First-principles data

Q: What does HSE06 give for a vacancy of Ga in InGaZnO4 (space group P2/m) (with its cations ordered, net spin 0 μB at charge -1 and 1 μB at charge -2, in a metastable form at charge -1) (remark: one charge is never the lowest (negative U); the same atoms are lower as another defect; a lower electronic state was found)?
A: The ε(-/2-) − Ev is 0.15 eV and the Ec − ε(-/2-) is 2.87 eV.

Q: What does ωB97X-D3(BJ) give for gaseous Co(OH)⁻ (quartet, anion of: hydroxocobalt)?
A: The harmonic vibrational wavenumber (mode 1 of 3, in increasing order) is 516 cm^-1, the harmonic vibrational wavenumber (mode 2 of 3, in increasing order) is 609 cm^-1 and the harmonic vibrational wavenumber (mode 3 of 3, in increasing order) is 3837 cm^-1.

Q: What does r2SCAN+rVV10 give for a C atom (bonded to H, N and C; one of 2 alike) of intact adsorbed pyridine on adsorbate-free Ge(100) with buckled Ge-Ge dimers in a p(2×2) arrangement (coverage 0.78 per nm²)?
A: The bonded C–H distance is 1.08 angstrom, the bonded C–N distance is 1.34 angstrom, the C–C bond length is 1.38 angstrom and the vertical distance above the highest heavy atom of the adsorbate-free surface is 2.1 angstrom.

Task: estimate the ωB97M(2)//PBE0-D3(BJ) result for the gas-phase reaction Mg(dmp)2 → Mg(dmp) + dmp (dmp: 3-dimethylaminopropyl) (remark: not checked against measurements).
Answer: enthalpy of bond dissociation at 298 K 323.7 kJ/mol

Task: estimate the r²SCAN result for Cl substituting for Si at the coincidence interface of Si-terminated CoSi2(111) with N-terminated wurtzite AlN(000-1) (substituting for Si 1.0 Å from the interface plane, one solute atom per 1.10 nm², matched at 9:13 surface cells, rotated by 13.9°, AlN strained by 0.7% and 0.7%) (remark: not checked against measurements; an idealized interface, with no sites tried inside the AlN; may not be fully relaxed).
Answer: energy change on moving the solute from a substitutional site in bulk CoSi2 to the segregation site -1.33 eV

Task: estimate the PBE0-D3(BJ)//ωB97X-D3(BJ) result for the gas-phase dissociative ionization e⁻ + SeMe(SiH3) → SeMe + SiH3⁺ + 2 e⁻ (remark: not checked against measurements).
Answer: thermochemical threshold Eth(0 K) 11.29 eV

Task: estimate the ωB97M-V//r2SCAN+rVV10 result for the ligand transfer F* + Hacac → acac* + HF, which hands acac to a top Al atom (originally bonded to 3 O and 3 F) on fluorinated α-Al2O3(0001), with 15.3 F per nm² (1.37 nm² cell) (remark: not checked against measurements).
Answer: initial-state adsorption energy E_ads (negative values indicate binding) -0.50 eV and ΔE_rxn (separated reactants → separated products, lowest-energy surface configuration found) 1.31 eV

Q: What does LAK on r2SCAN geometries give for an O atom (bonded to 2 Ga and 1 Zn; 3.62 Å from the defect) at interstitial H (charge +1; as a hydroxyl; nearest metals Ga at 2.4 Å, In at 2.4 Å, In at 2.7 Å, Zn at 2.8 Å and Zn at 3.0 Å) in amorphous phase of In-Ga-Zn-O with 2:1:2 cation stoichiometry (remark: such values missed their lab check; a learned potential made the glass)?
A: The oxygen-17 quadrupolar coupling C_Q is 4.31 MHz.